Computed values

Task: estimate the BLYP result for a neutral P-on-Ga antisite defect (site 7 of 8) in monoclinic Ga8P5Sb3 (Pm, monoclinic) (32-atom supercell, referenced to the pure elements) (remark: doubtful: it includes the strain energy of another functional's geometry).
Answer: defect formation enthalpy ΔH_f 1.62 eV